First-principles data

Task: estimate the r2SCAN shifted to the HSE06 gap result for MgInAlO4 (P4122, No. 91).
Answer: long-wavelength refractive index 1.79, optical dielectric constant 3.22, optical constant n at 589 nm 1.82, long-wavelength birefringence 0.002, Δn at 589 nm 0.002 and Abbe no. 46

Q: What does DFT (r2SCAN) give for Ti2B3 (Cmcm, No. 63)?
A: The second-order elastic constant C44 is 255 GPa, the second-order elastic constant C55 is 253 GPa and the second-order elastic constant C66 is 231 GPa.

Q: What does DFT (r2SCAN) give for Li2SrSiO4 (lithium strontium orthosilicate) (P3121, No. 152)?
A: The G is 61.6 GPa, the elastic modulus is 152 GPa, the Poisson's ratio (μ) is 0.24, the crystal density is 3.56 g/cm3, the bulk modulus B is 95.8 GPa and the universal anisotropy index A^U is 0.11.

Q: What does r2SCAN+rVV10 give for Na3DyTm2Te6 (C2/m, No. 12)?
A: The hole effective mass along the b axis is 0.36 m_e, the hole effective mass along the a axis is 0.36 m_e and the out-of-plane hole effective mass (⊥ ab) is 2.5 m_e.